Simulation summary

Formula  Case  Theory  Remark  Result
α-cristobalite SiO2(101) with 4.9 single silanols per nm²  O atom (in Cl3HfMgO; bonded to Hf and Mg) of the adsorbed product of the step Mg-O-H* + HfCl4 → Mg-O-HfCl3* + HCl (earlier: MgCp2 binds at O-H and loses Cp as CpH, then H2O replaces the grafted group's Cp with OH, releasing CpH), coverage 0.61 per nm²  r2SCAN ΔSCF on r2SCAN+rVV10 geometries  not checked against measurements; the product may have lower forms  O 1s chemical shift referenced to the oxygen atom bonded to 2 H in the free H₂O molecule -3.96 eV; O 1s BE shift, initial-state part (reference: O bonded to 2 H in gas-phase H₂O) -0.55 eV; final-state relaxation contribution to the O 1s chemical shift from oxygen bonded to 2 hydrogen atoms in the free H₂O molecule -3.41 eV
melt-quenched amorphous InGaZnO₄ (quench rate 3 K/ps)  O atom (of a hydroxyl; neighbours In at 2.19 Å (which has 6 O), In at 2.20 Å (5 O), In at 2.29 Å (5 O); H at 0.997 Å; 1.0 Å from the defect) at interstitial H (charge +1; as a hydroxyl; nearest metals In at 2.5 Å, In at 2.7 Å, In at 2.7 Å, Zn at 2.7 Å and Ga at 2.7 Å)  HSE06 ΔSCF on r2SCAN geometries  a learned potential made the glass; without the cell's charged background, about 0.2 eV higher per unit of positive charge  O 1s BE shift vs. mean O BE of the defect-free film 1.64 eV
SiO₂/Ge(001) interface  O atom (bonded to 2 Si at 1.60 to 1.61 Å with an angle of 123°; 5.7 Å into the amorphous SiO2 from the interface) in a stack  HSE06 ΔSCF  atoms' shifts narrowly missed their lab check; one small model of the interface  O 1s XPS peak shift towards higher binding energy from the average position inside the amorphous SiO₂ -0.04 eV
amorphous In-Ga oxide (In:Ga = 1:1)  O atom (neighbours Ga at 1.83 Å (which has 4 O), Ga at 1.87 Å (4 O), In at 2.09 Å (5 O)), defect-free, quenched sample 3  r2SCAN ΔSCF  not checked against measurements; a learned potential made the glass  O 1s BE shift vs. mean O BE of the defect-free film 0.42 eV
bare InP(110)  O atom (bonded to C, and to In of the surface; accepting an H bond from O) of intact adsorbed acetylacetone (enol), coverage 0.68 per nm²  PBEsol ΔSCF on r2SCAN+rVV10 geometries  not checked against measurements; less sure, as electrons probably drifted into a level that the hole pulls down  O 1s core-level shift vs. C-bonded O in gaseous Hacac -0.09 eV
SiO2 on Si(110) (model 2)  O atom (bonded to 1 Si at 1.53 Å; 0.0 Å from the defect's centre; 3.6 Å into the amorphous SiO2 from the interface) at an O dangling bond (backed by one Si) (charge -1; 3.6 Å into the amorphous SiO2 from the interface) in a stack  r2SCAN ΔSCF on HSE06 geometries  atoms' shifts narrowly missed their lab check; one small model of the interface  O 1s core-level shift relative to the same atom in the defect-free structure -5.09 eV
amorphous oxide with a metal composition of In:Ga:Zn = 2:1:1  O atom (neighbours Ga at 1.84 Å (which has 3 O), Ga at 1.85 Å (4 O), In at 2.32 Å (5 O); 2.38 Å from the defect) at an O vacancy holding one H (charge -1; as H on metal; the missing O was bonded to 1 In, 1 Ga and 2 Zn; nearest metals In at 1.8 Å, Zn at 2.0 Å, Zn at 2.3 Å, Ga at 2.7 Å and Ga at 3.5 Å)  HSE06 ΔSCF on r2SCAN geometries  not checked against measurements; a learned potential made the glass; it may ionize in a larger cell; metals trap two of the electrons, and in HSE06 such forms are almost never as stable as charge +1; without the cell's charged background, about 0.2 eV higher per unit of positive charge  O 1s BE shift vs. mean O BE of the defect-free film -0.16 eV
bare α-Al2O3(0001)  O atom (bonded to H and C) of intact adsorbed HCOOH, coverage 0.73 per nm²  r2SCAN ΔSCF on r2SCAN+rVV10 geometries  not checked against measurements; at best metastable, as a reacted form is lower; less sure, as electrons probably drifted into a level that the hole pulls down  O 1s CLS vs. gaseous HCOOH (O site bonded to H and C) 0.61 eV; final-state (screening) part of the O 1s shift (relative to O bonded to H and C in gaseous HCOOH) -1.15 eV
amorphous oxide with a metal composition of In:Ga:Zn = 2:1:2  O atom (neighbours In at 2.08 Å (which has 5 O), In at 2.11 Å (5 O), In at 2.11 Å (6 O)), melt-quench model no. 2, without defects  r2SCAN ΔSCF  not checked against measurements; a learned potential made the glass  O 1s BE shift vs. mean O BE of the defect-free film -0.63 eV
amorphous oxide with a metal composition of In:Ga:Zn = 2:1:3  O atom (neighbours Zn at 1.89 Å (which has 5 O), Ga at 1.92 Å (4 O), Zn at 1.97 Å (4 O), In at 2.45 Å (6 O); 3.93 Å from the defect) at an O vacancy (charge +2; the missing O was bonded to 2 In, 1 Ga and 1 Zn; nearest metals In at 2.2 Å, Ga at 2.3 Å, In at 2.3 Å, Zn at 2.9 Å and Zn at 3.4 Å)  LAK ΔSCF on r2SCAN geometries  not checked against measurements; a learned potential made the glass; includes a lasting rearrangement of the glass; without the cell's charged background, about 0.2 eV higher per unit of positive charge  O 1s BE shift vs. mean O BE of the defect-free film 0.21 eV
In-Zn-O in the amorphous phase (In:Zn at. ratio 1:1)  O atom (neighbours Zn at 1.94 Å (which has 4 O), In at 2.08 Å (6 O), In at 2.17 Å (6 O), In at 2.18 Å (5 O); 2.93 Å from the defect) at an O vacancy holding two H (charge 0; as two H on metals; the missing O was bonded to 4 In; nearest metals In at 2.1 Å, In at 2.1 Å, In at 2.3 Å, In at 2.5 Å and In at 3.5 Å)  LAK ΔSCF on r2SCAN geometries  not checked against measurements; a learned potential made the glass; includes a lasting rearrangement of the glass  O 1s BE shift vs. mean O BE of the defect-free film 0.41 eV
In-Ga-O in the amorphous phase (In:Ga at. ratio 1:2)  O atom (neighbours Ga at 1.85 Å (which has 4 O), In at 2.09 Å (6 O), In at 2.14 Å (5 O)), melt-quench model no. 1, without defects  r2SCAN ΔSCF  not checked against measurements; a learned potential made the glass  O 1s BE shift vs. mean O BE of the defect-free film 0.02 eV
HfO2 on Si(001)  O atom (bonded to 3 Hf at 2.04 to 2.12 Å; 2.7 Å from the defect's centre; 5.1 Å into the amorphous HfO2 from the interface) at an O vacancy (charge +2; 4.2 Å into the amorphous HfO2 from the interface) in a stack  HSE06 ΔSCF  atoms' shifts narrowly missed their lab check; one small model of the interface; includes a wider rearrangement of the stack; atoms move off their sites; the defect has rebonded away from its first site; not converged with the cell's size  O 1s binding energy shift relative to the average inside the defect-free amorphous HfO₂ 0.76 eV
amorphous ZrO2 between TiN(001) electrodes with 5.2 more O per nm²  O atom (bonded to 2 Ti at 1.92 to 2.09 Å and 1 Zr at 2.03 Å; 2.5 Å from the defect's centre; 1.8 Å into the amorphous ZrO2 from the electrode's outer plane) at interstitial O (1.7 Å into the amorphous ZrO2 from the electrode's outer plane) in a stack  r2SCAN ΔSCF  atoms' shifts narrowly missed their lab check; one small model of the interface; includes a wider rearrangement of the stack; atoms move off their sites  O 1s core-level shift relative to the same atom in the defect-free structure -0.54 eV
bare Pt(111)  O atom (in CO; bonded to C) of the adsorbed product of the step Mo(CO)6 → Mo(CO)5* + CO*, coverage 0.94 per nm²  r2SCAN ΔSCF on r2SCAN+rVV10 geometries  not checked against measurements; the program warned about the relaxation's electronic state; the product may have lower forms  O 1s XPS chemical shift (work function of the adsorbate-free surface added) from O bound to C in gas-phase molybdenum hexacarbonyl -3.69 eV; initial-state part of the O 1s shift (relative to O bonded to C in gaseous hexacarbonylmolybdenum, after adding the adsorbate-free surface's work function) -0.82 eV; final-state (screening) part of the O 1s shift (relative to O bonded to C in gaseous hexacarbonylmolybdenum, after adding the adsorbate-free surface's work function) -2.87 eV
a-HfO₂ on a-Al₂O₃  O atom (bonded to 2 Al at 1.85 to 2.04 Å and 1 Hf at 2.19 Å; 2.3 Å from the defect's centre; 1.2 Å into the amorphous Al2O3 from the interface) at an O vacancy (charge +2; 0.5 Å into the amorphous Al2O3 from the interface) in a stack  r2SCAN ΔSCF on HSE06 geometries  atoms' shifts narrowly missed their lab check; one small model of the interface; includes a wider rearrangement of the stack  O 1s core-level shift relative to the same atom in the defect-free structure 1.49 eV
amorphous In-Ga-Zn oxide (In:Ga:Zn = 4:1:1)  hydroxyl's O at interstitial H (charge +1)  LAK ΔSCF on r2SCAN geometries  a learned potential made the glass; without the cell's charged background, about 0.2 eV higher per unit of positive charge; some sites aren't minima in HSE06; some sites include a lasting rearrangement of the glass  O 1s XPS binding-energy shift from the element's mean in the defect-free film (16-site average) 1.65 eV; O 1s core-level binding energy shift relative to the O average in the defect-free film (minimum over 16 sites) 0.99 eV; highest of 16 site-resolved oxygen 1s binding-energy shifts, with the oxygen mean in the defect-free film taken as zero 2.51 eV; mean O 1s core-level binding-energy shift over the 3 sites bonded to 2 In (relative to the O mean in the defect-free film) 1.28 eV; ΔEB(O 1s) averaged over the 5 sites with a first coordination shell of 2 In and 1 Zn, measured from the mean O value in the film without defects 1.66 eV; mean O 1s core-level binding-energy shift over the 5 sites bonded to 3 In (relative to the O mean in the defect-free film) 1.85 eV
HfO₂ on SiO₂/Si(001)  O atom (bonded to 2 Si at 1.59 to 1.67 Å with an angle of 138°; 1.6 Å from the defect's centre; 0.1 Å into the Si from the Si/SiO2 interface at the channel's lower face) at a Si dangling bond (backed by two Si and one O) (charge +1; 1.0 Å into the Si from the Si/SiO2 interface at the channel's lower face) in a stack  HSE06 ΔSCF  atoms' shifts narrowly missed their lab check; one small model of the interface  O 1s core-level shift relative to the same atom in the defect-free structure 0.72 eV
surface-hydroxylated m-HfO₂(-111) (2.3 OH_t and 2.3 OH_br per nm²)  O atom (in CH3O3S; bonded to S, and to Hf of the surface; one of 2 alike) of the adsorbed product of the step OH* + MeSO3H → O3SMe* + H2O, 0.76 nm⁻² coverage  PBEsol ΔSCF on r2SCAN+rVV10 geometries  not checked against measurements; the product may have lower forms  shift in oxygen 1s binding energy from that of oxygen bonded to sulfur in methanesulfonic acid vapor -1.01 eV
β-Ga₂O₃  Zn–H complex (Zn(Ga)–Hᵢ), charge 0, on the Ga site with 4 O at 1.84 to 1.87 Å, atom: O with 1 H at 1.03 Å, 2 Ga at 1.90 to 2.03 Å and 1 Zn at 2.05 Å, 1.0 Å from the defect  PBEsol ΔSCF on r2SCAN geometries  such values missed their lab check  O 1s core-level shift relative to the same site in the perfect crystal 1.25 eV; ΔEB(O 1s) relative to the perfect-crystal O site average 1.36 eV
amorphous oxide with a metal composition of In:Ga:Zn = 3:1:2  O atom (neighbours Ga at 1.85 Å (which has 4 O), In at 2.03 Å (5 O), In at 2.08 Å (5 O); 3.81 Å from the defect) at interstitial H (charge -1; as H on metal; nearest metals Zn at 1.7 Å, In at 1.9 Å, Ga at 2.4 Å, Zn at 3.2 Å and In at 3.3 Å)  r2SCAN ΔSCF  not checked against measurements; a learned potential made the glass; usually not the lowest form at this charge; without the cell's charged background, about 0.2 eV higher per unit of positive charge  O 1s BE shift vs. mean O BE of the defect-free film 0.14 eV
amorphous oxide with a metal composition of In:Ga:Zn = 1:2:1  O atom (neighbours Ga at 1.88 Å (which has 4 O), Zn at 2.03 Å (4 O), Zn at 2.05 Å (4 O); 3.58 Å from the defect) at an O vacancy (charge +2; the missing O was bonded to 1 In and 2 Ga; nearest metals In at 1.8 Å, Ga at 2.1 Å, Ga at 2.9 Å, Zn at 3.2 Å and Ga at 3.3 Å)  r2SCAN ΔSCF  not checked against measurements; a learned potential made the glass; without the cell's charged background, about 0.2 eV higher per unit of positive charge  O 1s BE shift vs. mean O BE of the defect-free film 0.54 eV
amorphous oxide with a metal composition of In:Ga:Zn = 1:1:4  O atom (neighbours Ga at 1.85 Å (which has 4 O), Ga at 1.88 Å (3 O), Zn at 2.01 Å (5 O); 2.78 Å from the defect) at an O vacancy (charge 0; the missing O was bonded to 1 In, 1 Ga and 1 Zn; nearest metals Ga at 1.4 Å, In at 1.8 Å, Zn at 2.5 Å, In at 3.5 Å and In at 3.5 Å)  r2SCAN ΔSCF  not checked against measurements; a learned potential made the glass  O 1s BE shift vs. mean O BE of the defect-free film -0.27 eV
Ru(0001) with a quarter monolayer of atomic oxygen adsorbed at hcp hollows in a (2×2) arrangement  O atom (in C5CrO5; bonded to C, and to Ru of the surface; one of 2 alike) of reacted Cr(CO)6 (split into C5CrO5 (on Ru) and CO (on Ru)), 0.99 nm⁻² coverage  PBEsol ΔSCF on r2SCAN+rVV10 geometries  not checked against measurements; other products may be lower  O 1s binding energy shift relative to O bonded to C in gas-phase Cr(CO)₆ (work function of the adsorbate-free surface added) -3.19 eV
Al₂O₃/In-terminated InAs(001)  O atom (bonded to 1 Al at 1.76 Å and 2 In at 2.10 to 2.23 Å; 0.1 Å into the amorphous Al2O3 from the interface) in a stack  HSE06 ΔSCF  atoms' shifts narrowly missed their lab check; one small model of the interface  O 1s XPS peak shift towards higher binding energy from the average position inside the amorphous Al₂O₃ -0.89 eV
a-HfO₂ on a-InGaZnO₄  O atom (bonded to 1 H at 0.97 Å and 2 In at 2.11 to 2.14 Å; bonded to the added H; 5.0 Å into the amorphous InGaZnO4 from the interface) at interstitial H (charge +1; 5.8 Å into the amorphous InGaZnO4 from the interface) in a stack  HSE06 ΔSCF  atoms' shifts narrowly missed their lab check; one small model of the interface; includes a wider rearrangement of the stack  O 1s core-level shift relative to the same atom in the defect-free structure 1.95 eV
amorphous Si3N4 with 4.3 NH2 and 4.3 NH per nm²  O atom (in CO2; bonded to C; accepting 2 H bonds from N) of reacted CO2 (turned into CH2NO2 (with NH2 from the slab, on Si)), coverage 0.86 per nm²  HSE06 ΔSCF on r2SCAN+rVV10 geometries  not checked against measurements; one small patch, and a learned potential made the glass; the surface is metastable, as it has a lower form; other products may be lower  ΔBE(O 1s) vs. O bonded to C in CO₂(g) -5.21 eV
bare Ir(111) slab  O atom (bonded to C; O-C 1.17 Å; one of 3 alike) of intact adsorbed Mo(CO)6, 0.98 nm⁻² coverage  RPBE ΔSCF on r2SCAN+rVV10 geometries  not checked against measurements; at best metastable, as a reacted form is lower  O 1s XPS chemical shift (work function of the adsorbate-free surface added) from O bound to C in gas-phase molybdenum hexacarbonyl -3.10 eV
Ga-Zn-O in the amorphous phase (Ga:Zn at. ratio 2:1)  O atom (neighbours Ga at 1.81 Å (which has 4 O), Ga at 1.84 Å (4 O), Zn at 2.04 Å (4 O)), melt-quench model no. 1, without defects  LAK ΔSCF on r2SCAN geometries  not checked against measurements; a learned potential made the glass  O 1s BE shift vs. mean O BE of the defect-free film 0.11 eV
Ga-Zn-O in the amorphous phase (Ga:Zn at. ratio 1:2)  O atom (of a hydroxyl; neighbours Zn at 1.98 Å (which has 3 O), Zn at 2.05 Å (5 O), Ga at 2.26 Å (4 O); H at 1.033 Å; 1.03 Å from the defect) at interstitial H (charge -1; as a hydroxyl; nearest metals Zn at 2.3 Å, Zn at 2.4 Å, Ga at 2.6 Å, Ga at 2.6 Å and Ga at 2.9 Å)  LAK ΔSCF on r2SCAN geometries  a learned potential made the glass; metals trap two of the electrons, and in HSE06 such forms are almost never as stable as charge +1; without the cell's charged background, about 0.2 eV higher per unit of positive charge  O 1s BE shift vs. mean O BE of the defect-free film 0.09 eV
C-type Y₂O₃  H–H complex (Hᵢ–Hᵢ), charge 0, atom: O with 1 H at 0.99 Å, 4 Y at 2.36 to 2.64 Å and 1 O at 2.79 Å, 1.0 Å from the defect  r2SCAN ΔSCF  such values missed their lab check  EB(O 1s) − EB(O 1s, perfect crystal) 2.48 eV; initial-state term of ΔEB(O 1s) (defective minus perfect crystal) 1.75 eV; ΔEB(O 1s) due to final-state effects (vs. the pristine host) 0.73 eV
O(2×1)/Mo(110) with threefold-hollow adsorption at θ_O = 0.5  O atom (in C2F3O2; bonded to C) of reacted CF3COOH (split into C2F3O2 (on Mo) and H (on Mo)), 0.89 nm⁻² coverage  RPBE ΔSCF on r2SCAN+rVV10 geometries  not checked against measurements; other products may be lower  O 1s binding energy shift relative to O bonded to C in gas-phase CF₃COOH (work function of the adsorbate-free surface added) -3.12 eV